Simulation summary

## monoclinic BiHfO6Sr2 (P2_1/c), (010) face, 6.0 Å film
r²SCAN results
remark: doubtful: a missing or small moment may come from starting with too little spin, or none
near-Fermi-level density of states (DOS, window half-width ≈ 0.2 eV): 0.383 states/eV per atom

## trigonal Cd2MgSTe2 (P3m1), (11-20) face, 11.0 Å film
HSE06 results
average nearest-neighbor distance: 2.638 Å
height difference between the highest and lowest nuclei in the film: 9.751 Å
shortest interatomic contact: 2.465 Å

## Pd2Bi (P-62m)
PBEsol results
volume: 18 Å³ per atom

## tetragonal PdTa (P4/mmm)
r2SCAN+SOC results
volume: 16 Å³ per atom

## rhombohedral BiGaTe2 (R-3m), (10-10) face, 5.1 Å film
TASK results
EA: 4.0 eV

## monoclinic O6ThTiZr (Cm), (010) face, 3.9 Å film
HISS results
remark: doubtful: it includes the strain energy of another functional's geometry
E_surf: 0.9 J m⁻²

## rhombohedral ScSe3Si (R-3), two-dimensional structure, 2 layers
HSE12 results
electron effective mass: 0.47 m_0

## trigonal Al4Cl4SSe3 (P3m1)
r2SCAN+D3(BJ) results
E_form: -1.4 eV/atom

## orthorhombic F8LaSr2 (Immm), (001) face, 18.2 Å film
PBEsol results
E_surf: 0.6 J m⁻²

## monoclinic diantimony triselenide (Sb2Se3) (P2_1/m), (010) face, 8.0 Å film
SOGGA results
remark: doubtful: it includes the strain energy of another functional's geometry
E_surf: 0.3 J m⁻²

## orthorhombic AuCuZn2 (Pmmn), manganese at the copper position (Mn_Cu), 1 in 8
r²SCAN results
near-Fermi-level density of states (DOS, window half-width ≈ 0.4 eV): 0.278 states/eV per atom
near-E_F spin polarization: -4.52 %
cell spin magnetic moment: 3.954 μ_B
maximum atom-resolved spin moment: 4.072 μ_B

## SrAgCrSe3 (P21/m), Pb substituting for Ag, 1 in 4
r2SCAN+rVV10 results
cell spin magnetic moment: 13 μ_B
maximum atom-resolved spin moment: 3.543 μ_B

## Sr2NbO4 (I4/mmm), neutral Ar interstitial, 35-atom cell, from the pure elements
r2SCAN+D3(BJ) results
defect formation energy: 2.6 eV

## orthorhombic I5KRb4 (Immm), neutral hydrogen interstitial (H_i), 30-atom cell
PBEsol results
cell spin magnetic moment: 1 μ_B

## monoclinic O6SnTa2 (C2/m), (110) face, 3.5 Å film
HSE06 results
remark: doubtful: the cell's symmetry or starting geometry may have kept it from a lower structure
computed E_g: 3.6 eV

## monoclinic Ba2GeSe4 (P2_1/m), tellurium at the selenium position (Te_Se) (site 2 of 3), 1 in 16
r²SCAN results
substitution energy E_sub: 0.6 eV

## cubic AgAlHfPd (F-43m), (110) face, 9.1 Å film
r2SCAN+D3(BJ)-ATM+SOC results
workfunction: 4.1 eV

## triclinic BiSc7Se2Te2 (P1), far pair
optB86b-vdW results
remark: doubtful: it includes the strain energy of another functional's geometry
E(pair) − E(isolated defects): -2.088 eV

## monoclinic Al2Ga3P3Sb2 (Cm), sulfur at the phosphorus position (S_P) (site 2 of 2), 1 in 9
r2SCAN+SOC results
remark: doubtful: it includes the strain energy of another functional's geometry
substitution energy E_sub: 0.4 eV

## Li2BaAs2 (I4/mmm), (100) surface, 11.2 Å film
HSE03 results
valence band maximum below the vacuum level: 2.7 eV

## Ti3Ir2CuGaAl2 (Amm2), (010) surface, 12.4 Å film
PBEsol results
E_surf: 2.6 J m⁻²

## ScHf4Rh5 (P4/mmm), (110) surface, 4.6 Å film
r2SCAN+SOC results
near-Fermi-level density of states (DOS, window half-width ≈ 0.2 eV): 0.659 states/eV per atom

## CaPt2GeSi (P4/nmm), (100) surface, 12.7 Å film
PBEsol results
near-Fermi-level density of states (DOS, window half-width ≈ 0.2 eV): 0.352 states/eV per atom

## rhombohedral Au3Pt2 (R-3m)
r²SCAN results
near-Fermi-level density of states (DOS, window half-width ≈ 0.2 eV): 0.429 states/eV per atom